compound & space group & case & functional & result \\
\hline
Fe3 Sn1 Zn2 & P$\bar{3}$m1 & - & PET-OMat-S (machine-learned potential) & lowest zone-center optical phonon frequency (negative if imaginary) 58.79 1/cm \\
As1 Cl2 F1 & Cm & under an applied pressure of 2 GPa & PBEsol+D3(BJ) & direction-averaged hole mass m$_{h}$ (harmonic mean) 1.245 m_e \\
H6 Mn1 Na1 Rb1 & F$\bar{4}$3m & keeping the KNaMnH$_{6}$ lattice & rSCAN & CBM effective mass 1.96 m_e \\
Ag4 Sr1 Zn1 & P$\bar{6}$m2 & (0001) in-plane biaxial strain of +1% & HISS & energy difference ΔE with respect to the unstrained lattice 1.339 meV per atom; mean in-plane normal stress in the tension-positive convention 0.896 GPa \\